First-principles data

We ran GGA-PBEsol on intermetallic Pd2Pt3Ni2 in I4mm, #107 (fixed Co2Pt3Ni2 cell) and found that its density of states within about 0.2 eV of the Fermi level is 1.572 states/eV per atom, its spin polarisation near the Fermi level is -14.11 % and its largest spin moment on one atom is 0.578 μB.
When BaLa2Ir in R-3m (+0.5% biaxial strain in the (0001) plane) is calculated with GGA-PBEsol, the density of states within about 0.2 eV of the Fermi level is 0.912 states/eV per atom, the energy relative to the unstrained cell is 0.420 meV/atom and the mean in-plane stress, positive in tension is 0.306 GPa.
We ran r²SCAN on intermetallic RhPdNi2Ga2 in P4mm, #99 and found that its density of states within about 0.2 eV of the Fermi level is 0.690 states/eV per atom.
We ran LDA on intermetallic Ir3Sn4 in C2/m, #12 (ε = -3.6% along [100], all other strain components zero) and found that its density of states within about 0.2 eV of the Fermi level is 0.530 states/eV per atom.
When the radium lanthanum osmium oxide Ra2LaOsO6 in Fm-3m, #225 (under biaxial strain of +3% in the (001) plane, other dimensions fixed) is calculated with GGA-PBEsol, the density of states within about 0.2 eV of the Fermi level is 0.207 states/eV per atom, the spin polarisation near the Fermi level is 53.98 %, the largest spin moment on one atom is 1.943 μB, the energy relative to the unstrained cell is 26.17 meV/atom and the mean in-plane stress, positive in tension is 8.430 GPa.
When Zr2MgN in Cmcm is calculated with GGA-PBEsol, the density of states within about 0.2 eV of the Fermi level is 0.545 states/eV per atom, the shear modulus (Hill average) is 66.28 GPa, the Young's modulus (Hill average) is 164.8 GPa, the Poisson's ratio (Hill average) is 0.243, the longitudinal speed of sound in a polycrystal is 6.044 km/s and the transverse speed of sound in a polycrystal is 3.521 km/s.
We ran MS1 on the hafnium titanium nitride Hf2TiN in Cmmm, #65 and found that its density of states within about 0.2 eV of the Fermi level is 0.577 states/eV per atom and its mean Fermi velocity is 3.381 10⁵ m/s.
When Fe5Pt4Pd in Pmmm is calculated with r2SCAN-L, the density of states within about 0.2 eV of the Fermi level is 0.594 states/eV per atom, the spin polarisation near the Fermi level is -43.84 % and the largest spin moment on one atom is 2.962 μB.
When intermetallic Sc3AuIn2 in P4/mmm, #123 is calculated with r2SCAN+SOC, the density of states within about 0.2 eV of the Fermi level is 0.827 states/eV per atom.
When intermetallic PtPdSn4 in P4/mmm, #123 is calculated with SCAN, the density of states within about 0.2 eV of the Fermi level is 0.312 states/eV per atom.
We ran LDA on CoCuAl6 in P-6m2 (remark: doubtful) and found that its density of states within about 0.2 eV of the Fermi level is 0.366 states/eV per atom.
When intermetallic Fe2MnPd in Fm-3m, #225 is calculated with r²SCAN, the density of states within about 0.2 eV of the Fermi level is 0.887 states/eV per atom, the mean Fermi velocity is 3.164 10⁵ m/s, the spin polarisation near the Fermi level is -67.66 % and the largest spin moment on one atom is 3.545 μB.
We ran GGA-PBEsol on Sc5Sb4Te in Immm, #71 and found that its density of states within about 0.2 eV of the Fermi level is 0.265 states/eV per atom.
When Ga4AlN2As3 in R3m, #160 (uniaxial strain ∥ [1-100]: +2%) is calculated with GGA-PBEsol, the density of states within about 0.2 eV of the Fermi level is 0.070 states/eV per atom, the energy relative to the unstrained cell is 1.982 meV/atom and the uniaxial stress, positive in tension is 1.678 GPa.
When intermetallic Pt2Cu3Ga2 in R3m, #160 (uniaxial strain ∥ [0001]: -1.5%) is calculated with r²SCAN, the density of states within about 0.2 eV of the Fermi level is 0.373 states/eV per atom, the energy relative to the unstrained cell is 1.913 meV/atom and the uniaxial stress, positive in tension is -3.104 GPa.
We ran GGA-PBEsol on intermetallic Pd2CuIn in P4/mmm, #123 (under biaxial strain of +2% in the (110) plane, other dimensions fixed) and found that its density of states within about 0.2 eV of the Fermi level is 0.222 states/eV per atom, its energy relative to the unstrained cell is 13.00 meV/atom and its mean in-plane stress, positive in tension is 6.544 GPa.